Calculated properties

According to r2SCAN meta-GGA, monoclinic Zn6AuPt2 [C2/m, No. 12] has a mean Bader charge (Pt) of -0.95 e, a mean Bader charge (Au) of -0.52 e and a mean Bader charge (Zn) of 0.40 e. According to r2SCAN meta-GGA, orthorhombic NbNaKOF5 [Pna2_1, No. 33] has a mean Bader charge (K) of 0.91 e, a mean Bader charge (Na) of 0.91 e, a mean Bader charge (Nb) of 3.00 e, a mean Bader charge (O) of -1.05 e and a mean Bader charge (F) of -0.75 e. According to r²SCAN+U, cubic CoK2F6 [Fm-3m, No. 225] has a shear modulus of 11.8 GPa, a Young's modulus of 30.6 GPa, a Poisson ratio of 0.29, a density of 3.18 g/cm³, a hydrostatic bulk modulus of 24.8 GPa and a universal anisotropy index of 0.10. According to r2SCAN meta-GGA, monoclinic U2FeS5 [C2/c, No. 15] has a nearest neighbours (Fe–S) of 2.47 Å and a nearest neighbours (U–S) of 2.67 Å. At the r2SCAN meta-GGA level, ScIrGe2 [Immm] shows a calculated band gap of 0.00 eV. According to r²SCAN+U shifted to the HSE06 gap, andradite (Fe2Ca3Si3O12) has a refractive index at long wavelengths of 1.84, an electronic permittivity of 3.39, a refractive index at 589 nm of 1.88, a Abbe number of 29, an onset of direct absorption at 1 per μm of 4.07 eV and a calculated onset above band gap of 0.14 eV. When it is measured, the refractive index is 1.89 (garnet, at 589 nm, demantoid). At the r2SCAN meta-GGA level, Mg2Ag3 [I4/mmm] shows a volume of 17.8 Å³ per atom. At the HSE06 hybrid DFT level, BaCa2Sb2 [P-3m1] shows a calculated band gap of 1.73 eV.